DFT results

[r2SCAN] amorphous InGaZnO4, In atom (neighbours O at 2.12, 2.13, 2.16, 2.21, 2.33 and 2.52 Å; nearest metal Zn at 3.05 Å), defect-free, quenched sample 6 (remark: not checked against measurements; a learned potential made the glass): initial-state chemical shift of the In 1s binding energy from its mean in the defect-free film = 0.36 eV